Calculated properties

* hexagonal GaZn₂Ag₃Mg₃ (#189): r²SCAN states at the Fermi level per eV per atom of its element (Ag 4d) 0.043, states at the Fermi level per eV per atom of its element (Zn 3d) 0.003, states at the Fermi level per eV per atom of its element (Ga 4s) 0.078, states at the Fermi level per eV per atom of its element (Ga 4p) 0.59